## O₃(ads) on Ir(111) with an initial acetylacetonate coverage of 1.9 per nm², 1.61 nm² cell, acac: acetylacetonate
rev-vdW-DF2 results
remark: an adsorbed state may be short-lived; it may split as it lands
shortest bond from adsorbate O to surface Ir: 1.99 Å
longest O-O bond length within the adsorbate: 1.46 Å

## amorphous Si₃N₄ with 4.3×10¹⁴ cm⁻² NH₂ and 4.3×10¹⁴ cm⁻² NH, reaction N-H* + HfCp(NMe2)3 → N-Hf(C5H5)(NMe2)2* + HNMe2 (HfCp(NMe2)3 = (cyclopentadienyl)tris(dimethylamido)hafnium) at a full inhibitor layer of methanesulfonic acid (bound by MeSO3H + NH2* → CH3SO3* + NH3; 3.4 per nm²), less one molecule per cell,, cell footprint 1.16 nm²
rev-vdW-DF2//r²SCAN+rVV10 results
remark: not checked against measurements; a spectator ligand has slipped on or left its metal; its edge-sharing tetrahedra may be unusually reactive; one patch of a glass that a learned potential made; the slab has a lower form
reaction energy (from the separated reactants to the adsorbed products): 1.19 eV

## Si(NCO)₂⁺ + NCO + 2e⁻ channel in electron ionization of gas-phase Si(NCO)₃
CCSD(T)//ωB97X-D3(BJ) results
remark: not checked against measurements
thermochemical threshold energy at 0 K: 12.40 eV

## the reaction cyclo[C(CH2CH3)CH2CH2CHCHCH]* → cyclo[C(CH2CH3)CH2CHCHCHCH]* + H* on Ru(0001)
harmonic transition-state theory on rev-vdW-DF2 results
remark: this method missed its lab check on barriers
log10 of the forward rate constant in s⁻¹ (200 °C): 13.0
log10 of the forward rate constant in s⁻¹ (300 °C): 13.1
log10 of the forward rate constant in s⁻¹ (400 °C): 13.1
log10 of the backward rate constant in s⁻¹ (300 °C, per site at unit coverages): 5.5
log10 of the reaction probability per collision from the gas (300 °C): 0.0

## pristine Cu(111), methoxo(methyl)bis(methylcyclopentadienyl)hafnium adsorbed on a full inhibitor layer of acetylacetone (enol) (bound by Hacac → C5H7O2* + ½ H2; 2.7 per nm²), less one molecule per cell,, cell footprint 1.48 nm²
transition-state theory on r²SCAN+rVV10 results
remark: not checked against measurements; with estimated vibrations
Arrhenius activation energy of molecular desorption (250 °C): 1.09 eV
log10 of the prefactor of molecular desorption in s⁻¹ (250 °C): 18.8
log10 of the rate constant of molecular desorption in s⁻¹ (150 °C): 5.8
log10 of the rate constant of molecular desorption in s⁻¹ (250 °C): 8.3
log10 of the rate constant of molecular desorption in s⁻¹ (350 °C): 10.0

## Zn/Hf co-substituted wurtzite GaN with cation-site fractions of 12.5% Zn and 12.5% Hf, fully relaxed Ga₃₆Zn₆Hf₆N₄₈ supercell, one special quasi-random structure
DFT (LDA) results
remark: not checked against measurements
static permittivity perpendicular to c (at fixed strain): 10.72
static permittivity along c (at fixed strain): 13.48

## Al₀.₈₃Sc₀.₁₇N (wurtzite), Gd content 12.5% of cation sites, zero pressure, single Al₃₄Sc₈Gd₆N₄₈ SQS realization, lowest switching path found with all atoms free to move independently, 48 f.u.
DFT-r2SCAN results
remark: not checked against measurements
switching barrier: 38.4 meV per formula unit

## monoclinic HfO2 [P21/c], Hg on Hf's site, net spin 0 μB at charge 0 and 1 μB at charge -1
DFT-r2SCAN results
remark: a lower electronic state was found; one vibration describes it poorly; such values missed their lab check
Huang Rhys factor (charge 0, from the geometry of charge -1): 5.9
effective phonon energy (charge 0, along the 0/-1 configuration coordinate): 63 meV
Huang Rhys factor (charge -1, from the geometry of charge 0): 130
effective phonon energy (charge -1, along the 0/-1 configuration coordinate): 31 meV